Calculated properties

PBEsol gives Pt4Ni3Sn (I4/mmm) a polycrystalline shear wave velocity of 2.192 km s⁻¹ and a Debye temperature (elastic) of 305.4 K.
PBEsol gives Ca6Mg3Cu10Au2Ga9 (No. 3) (far configuration) (remark: doubtful: the reference from which the result counts may be unsound) a pair binding energy (negative = bound) of -0.480 eV.
r2SCAN gives a (010)-oriented tin monoxide surface (No. 19) (8.2-Å-thick slab) a specific surface energy of 0.51 J/m².
PBEsol predicts that a Ga_P^× center (site 3 of 8) in ordered Ga0.75Al0.25P (No. 156) (48-atom simulation cell) has a theoretical gap between the highest occupied and lowest unoccupied levels of 0.000 eV.
r2SCAN gives a P_Se center (site 4 of 4) in a sheet of Zr3TaSe8 (4.17% P substitution) a D(E) averaged from about 0.4 eV below to about 0.4 eV above EF of 0.295 states/eV per atom.
PBEsol gives a vanadium substitutional on titanium in tetragonal lead titanate (12.5% V substitution) (remark: doubtful: it relaxed to a cell whose proportions differ from the given one's by over 8%) a net μ_spin per cell of 1 Bohr magnetons and a max. atomic spin moment ms of 0.630 Bohr magnetons.
r2SCAN+SOC gives HgGeSb2 (I-42d) a D(E) averaged from about 0.2 eV below to about 0.2 eV above EF of 0.048 states/eV per atom.
PBEsol gives a V_C^× center (site 1 of 3) in HfTi3Mo4C8 (No. 10) (32-atom simulation cell) a D(E) averaged from about 0.4 eV below to about 0.4 eV above EF of 0.345 states/eV per atom.
PBEsol gives a neutral Cu interstitial in Y2CS (R-3m) (28-atom cell) a D(E) averaged from about 0.4 eV below to about 0.4 eV above EF of 0.115 states/eV per atom.
HISS predicts that the (100) surface of IrB (P4/nmm) (8.5 Å film) has a theoretical band gap of 0.00 eV.
GFN1-xTB (tight binding) gives a Cl_Se center (site 1 of 2) in TiPt2S2Se4 (No. 164) (site fraction 1/16) (remark: doubtful: it relaxed to a cell whose proportions differ from the given one's by over 8%) a D(E) averaged from about 0.4 eV below to about 0.4 eV above EF of 1.043 states/eV per atom.
SevenNet-l3i5 (machine-learned potential) predicts that a V_Cd^× center in CuCdAlS3 (No. 8) (pure-element reservoirs, 36-atom supercell) has a formation energy E_f of 1.75 eV.
r2SCAN predicts that Cl substituting for O (2-fold site) in SrV3O7 (Pmmn) (3.57% Cl) has a theoretical largest energy gap near the Fermi level of 1.069 eV and a theoretical gap between the highest occupied and lowest unoccupied levels of 1.069 eV.
PBEsol gives a Bi_Te center (site 3 of 3) in ordered PbSe0.5Te0.5 (No. 6) (site fraction 1/6) a substitution energy E_sub of 1.34 eV.
optB88-vdW predicts that B2 RuAl (Pm-3m) has a D(E) averaged from about 0.4 eV below to about 0.4 eV above EF of 0.760 states/eV per atom.
mBEEF gives Sc6CoNiIn4 (I4/mmm) a D(E) averaged from about 0.4 eV below to about 0.4 eV above EF of 0.535 states/eV per atom, a spin polarization near the Fermi level of -17.59 % and a max. atomic spin moment ms of 1.492 Bohr magnetons.
r2SCAN+rVV10 predicts that a (10-10)-oriented Pb2Sn4S3Se3 surface (No. 164) (3.6-Å-thick slab) has a theoretical band gap of 0.88 eV.
r2SCAN gives a V_Pd^× center (4-fold site) in Y2Pd3AgAl4 (No. 115) (30-atom simulation cell) a D(E) averaged from about 0.4 eV below to about 0.4 eV above EF of 0.576 states/eV per atom.
r2SCAN+D3(BJ)+SOC gives a 2D sheet of InBiS (No. 12) (5-layer stack) a cleaving energy of 0.38 J/m².
HSE06 gives a (100)-oriented GaAl4As4Sb surface (No. 119) (4.1-Å-thick slab) a mean nearest-neighbor separation of 2.415 Å, a distance between the top and bottom atomic planes of the slab of 3.394 Å and a shortest interatomic contact of 2.385 Å.
HSE06 gives a Nb_Zr center in HfZrSbAs (No. 186) (site fraction 1/8) a D(E) averaged from about 0.4 eV below to about 0.4 eV above EF of 0.234 states/eV per atom.
HSE06 gives a V_C^× center (next to 2 C) in yttrium dicarbide (No. 12) (24-atom simulation cell) a D(E) averaged from about 0.4 eV below to about 0.4 eV above EF of 0.084 states/eV per atom.
HSE06 predicts that a (010)-oriented CuHg2InSe4 surface (No. 8) (6.3-Å-thick slab) has a theoretical lowest direct band-gap energy E_dir of 1.563 eV.
r2SCAN predicts that a (110)-oriented MnRh2Ga surface (No. 225) (4.2-Å-thick slab) (remark: doubtful) has a D(E) averaged from about 0.2 eV below to about 0.2 eV above EF of 0.787 states/eV per atom.